Simulation summary

Formula & Theory & Distance to the nearest Hf atom (at its lowest site) [Å] & Height above the clean surface's outermost atom (at its lowest site) [Å] & Magnitude of its Hirshfeld spin moment (at its lowest site) [μB] & Energy in the hcp hollow less that in the fcc hollow [eV] \\
\hline
V adatom on Hf(0001) & DFT-PBEsol & 2.69 & 1.97 & 2.83 & 0.010 \\